Calculated properties

electron attachment to an isolated Y(OH)<sub>3</sub> molecule with dissociation into neutral Y(OH)<sub>2</sub> and the OH⁻ anion / B2GP-PLYP-D3(BJ)//ωB97X-D3(BJ) (remark: not checked against measurements) / reaction threshold energy from thermochemistry at 0 K 3.53 eV